DFT results

* CuZnO2 in P3m1: SevenNet-0 (machine-learned potential) softest optical mode frequency at q = 0 (negative if unstable) 47.76 1/cm
* ordered SrTi0.5Zr0.5O3 in P4/mmm: DFT-LDA calculated minimum direct band gap 2.450 eV
* In4AlP5 in R3m, -3% biaxial strain in the (0001) plane: GGA-PBE unit-cell parameter a 4.021 Å, lattice constant c 51.69 Å, mass density 4.413 g/cc, avg. NN distance r_NN 2.478 Å, shortest bond length from In to its first coordination sphere 2.516 Å, distance from In to its farthest first-shell neighbor 2.579 Å
* Sr2TiRuO6 in P4/mmm: rVV10 density of states N(E) averaged over approximately E_F ± 0.2 eV 0.353 states/eV per atom, spin polarization around the Fermi energy 21.88 %, largest on-site spin moment 0.393 μB
* GdCoNi4 in Cmmm, +1% uniaxial strain along [100]: GGA-PBEsol magnetic moment per atom 1.61 μB per atom
* RuOCl2, sheet, +1% biaxial strain in its plane: PET-MAD-S 1.6 (machine-learned potential) softest optical mode frequency at q = 0 (negative if unstable) 134.0 1/cm
* Li4ScNbN4 in P2/m: GGA-PBE average electron effective mass 0.58 mₑ
* NiAgPt2 in R-3m, lattice parameters set to NiAgCu2 values: WC Fermi-surface average of v_F 3.675 10⁵ m/s, spin polarization around the Fermi energy -53.83 %, largest on-site spin moment 0.680 μB